First-principles data

compound	symmetry	system	theory	remark	result
SnB2TiO6	R-3, no. 148	+0.8% (11-20) biaxial strain	GGA-PBEsol	-	atomic volume 11.1 Å^3/atom
SrNi2Ga3	P6/mmm, no. 191	-	GGA-PBEsol	-	compression modulus 96 GPa
Mg2Sc2Cu	I4/mmm, no. 139	-1.5% axial strain in the [100] direction	GGA-PBEsol	-	atomic volume 20.1 Å^3/atom
spinel MgV2O4	-	+2% (001) biaxial strain	GGA-PBEsol	not the ground state	magnetic moment 0.55 μ_B/atom
HfZr3V4Ge4	I4mm, no. 107	-	r²SCAN	-	wavenumber of the lowest-lying optical phonon at the Brillouin zone centre (negative if imaginary) 107.8 cm⁻¹
SrHfV2O8	C2/m	+1.5% uniaxial strain along [001], other dimensions held	GGA-PBEsol	without LO-TO splitting	highest phonon wavenumber at q = 0 (without LO–TO splitting) 958 cm⁻¹
Cd2Sn2BiAs3	C2, no. 5	-	HSE06	-	computed bandgap 0.00 eV
Nb3Ru6MnFe2	Immm, no. 71	-	GGA-PBEsol	-	heat of formation -0.07 eV per atom